DFT results

compound  symmetry  system  functional  remark  result
intermetallic Y5Ir3  P63/mcm, hexagonal  r2SCAN structure  r2SCAN meta-GGA  the structure isn't fully relaxed  ballistic-limit conductance per cross-sectional area, current crossing the (0001) plane 0.264 ×10¹⁵ S/m²; ballistic-limit conductance per cross-sectional area, current crossing the (10-10) plane 0.215 ×10¹⁵ S/m²; ballistic-limit conductance per cross-sectional area, current crossing the (11-20) plane 0.215 ×10¹⁵ S/m²; ballistic-limit conductance per cross-sectional area, current crossing the (10-11) plane 0.248 ×10¹⁵ S/m²
CH2C adsorbed on Si-terminated TiSi(210) (axes b < c < a)  -  -  optB88-vdW//rev-vdW-DF2  the same calculation in rev-vdW-DF2 missed its lab check  reaction energy of formation from gaseous CH4 and gaseous H2 2.19 eV
gas-phase bond fission of GeHCl yielding GeCl + H  -  -  CCSD(T)//ωB97X-D3(BJ)  not checked against measurements  bond dissociation energy at 0 K 2.80 eV
the gas-phase dissociative electron attachment e⁻ + SnH2(OMe2) → SnH2⁻ + Me2O  -  -  CCSD(T)//ωB97X-D3(BJ)  not checked against measurements  thermochemical threshold at 0 K -0.51 eV